DFT results

Task: estimate the PBEsol result for δ-WN (at 4 gigapascals).
Answer: DOS near E$_{F}$ (about ±0.2 eV) 0.481 states/eV per atom and Fermi velocity averaged over the Fermi surface 7.462 10⁵ m/s

Task: estimate the PBE result for Li$_{2}$Si (space group R$\bar{3}$m, rhombohedral) ([0001] axis strained uniaxially by -1%).
Answer: DOS near E$_{F}$ (about ±0.2 eV) 0.187 states/eV per atom

Task: estimate the RPBE result for Sb2S2Te (space group I4/mmm) (remark: doubtful).
Answer: DOS near E$_{F}$ (about ±0.2 eV) 0.138 states/eV per atom

Task: estimate the PBE+SOC result for Ru$_{2}$PrSi$_{2}$ (space group I4/mmm, tetragonal).
Answer: DOS near E$_{F}$ (about ±0.2 eV) 1.206 states/eV per atom and maximum site-projected spin moment 1.949 Bohr magnetons
In experiments on it, the ordered moment is 2.76 μB (for Pr, 0 K, Mössbauer).

Task: estimate the LDA result for Mo (space group Im-3m).
Answer: DOS near E$_{F}$ (about ±0.2 eV) 0.629 states/eV per atom and Fermi velocity averaged over the Fermi surface 8.084 10⁵ m/s

Q: What does r²SCAN give for Zn$_{2}$Ni$_{2}$SbAs (space group P4mm, tetragonal) ([001] axis strained uniaxially by -1.5%)?
A: The DOS near E$_{F}$ (about ±0.2 eV) is 0.382 states/eV per atom.

Task: estimate the r²SCAN result for HgCu$_{3}$C (space group Pm$\bar{3}$m, cubic) (+2.4% (001) biaxial strain).
Answer: DOS near E$_{F}$ (about ±0.2 eV) 0.304 states/eV per atom

Q: What does LDA give for GaB$_{3}$As$_{4}$ (space group R3m, rhombohedral)?
A: The DOS near E$_{F}$ (about ±0.2 eV) is 0.077 states/eV per atom.

Q: What does LDA give for ZnPb$_{2}$SeTe$_{2}$ (space group P$\bar{3}$m1, trigonal) (remark: doubtful)?
A: The DOS near E$_{F}$ (about ±0.2 eV) is 0.042 states/eV per atom.

Q: What does LDA give for rock salt LaS?
A: The DOS near E$_{F}$ (about ±0.2 eV) is 0.534 states/eV per atom and the Fermi velocity averaged over the Fermi surface is 7.353 10⁵ m/s.

Task: estimate the r²SCAN result for TaOS (space group Cmmm, orthorhombic).
Answer: DOS near E$_{F}$ (about ±0.2 eV) 0.424 states/eV per atom

Task: estimate the PBE result for VScPSb (space group P6$_{3}$mc, hexagonal) (at 20 gigapascals) (remark: doubtful).
Answer: DOS near E$_{F}$ (about ±0.2 eV) 0.239 states/eV per atom